Computed values

crystal, symmetry, system, theory, remark, result
LaLu₂NbO₇, "Cmcm, no. 63", -, HSE06@PBE, -, computed band-gap energy 5.0 eV
SrAl₂TiO₆, "P4/mmm, no. 123", -, AM05, -, computed minimum direct band gap 0.895 eV
Sc₂InAl₂N₅, "R3m, no. 160", -, PBEsol, -, V/N 10 Å3/atom
ScPb₃B₃, "R3m, no. 160", -, PET-OMat-S (machine-learned potential), -, c44 3.97 GPa
La₂SnN₂S₂, "P6̄m2, no. 187", at 2 GPa, PET-OMAD-S (machine-learned potential), -, V/N 20 Å3/atom
SnAl₇, "P4/mmm, no. 123", -, r2SCAN, -, V/N 17 Å3/atom
Fe₃PtPd₄, "P4/mmm, no. 123", -, MACE-MPA-0 (machine-learned potential), -, c44 101.8 GPa; VRH Poisson's ratio 0.320; polycrystalline longitudinal elastic wave velocity vl 4.980 km s⁻¹; aggregate shear-wave velocity VS 2.564 km s⁻¹; Debye temperature from elastic constants 350.7 K
MgCd3Se4, Amm2, -, PBE, -, conduction-band effective mass 0.09 m_0
HfZrS₂Se₂, -, "freestanding sheet, +2% biaxial strain in its plane", revPBE, -, computed minimum direct band gap 0.955 eV
LaCoPdSi2, I-4m2, -, PBEsol, -, net magnetic moment μ 0.2 μB per atom
Zr3TiO8, Pmm2, -, MACE-MPA-0 (machine-learned potential), -, V/N 12 Å3/atom
Mo₃ReS₈, "Pmm2, no. 25", +0.5% uniaxial strain along [001], PBE+D3(BJ), -, V/N 17 Å3/atom
PtS₂, -, freestanding sheet, SevenNet-l3i5 (machine-learned potential), -, average in-plane Young's modulus of the sheet 57.61 N/m
BiLaO₃, "R3c, no. 161", at 2.5 GPa, LAK, -, computed minimum direct band gap 3.796 eV
GeSi2O6, C2, +3% shear strain between [010] and [100], rigid-ion Morse (force field), without LO-TO splitting, highest Γ-point phonon frequency 1049 cm-1
Ba₃Zr₂TiO₉, "P3̄m1, no. 164", -, PBE, -, lattice parameter along the a axis 5.876 angstrom; lattice parameter c 7.204 angstrom; density 6.061 g/cm³; mean nearest-neighbour distance 2.222 angstrom
Li2YBiS4, C2/m, -, PBEsol, -, mh* (harmonic average over directions) 0.910 m_0
ScTiN₂, "P4/mmm, no. 123", P4/mmm order with 22% unlike pairs, PET-OMat-S (machine-learned potential), -, V/N 11 Å3/atom
TmErCo2As2, P63/mmc, -, PBE, -, V/N 18 Å3/atom
TiSeTe, -, "freestanding sheet, on the lattice of MoSeTe", PBEsol, doubtful, E_vac − EF 4.8 eV
kesterite-type Cu₂ZnSiSe₄, -, -, r2SCAN, -, bulk modulus B0 71 GPa
HfTiSO, "P3m1, no. 156", on the lattice of HfZrSO, AM05, -, computed band-gap energy 0.0 eV
Ge₃As₄, "I4̄3d, no. 220", +1.6% biaxial strain in the (001) plane, PBEsol, without LO-TO splitting, highest Γ-point phonon frequency 263 cm-1
BaPbZr₂O₆, "Amm2, no. 38", -, PBEsol, doubtful, mh* (harmonic average over directions) 1.632 m_0